Task: estimate the PET-MAD-S 1.6 (machine-learned potential) result for trigonal In2Ga2Sb3As (#156) (+1.5% (0001) biaxial strain) (remark: without LO-TO splitting).
Answer: highest Γ-point phonon frequency 219 cm^-1

Q: What does DFT-HSE06 give for cubic Y2CuAl (#225) (remark: without LO-TO splitting)?
A: The highest Γ-point phonon frequency is 248 cm^-1.